NaLaNb$_{4}$O$_{12}$ (space group Pm) | r²SCAN | heat of formation: -3.02 eV/atom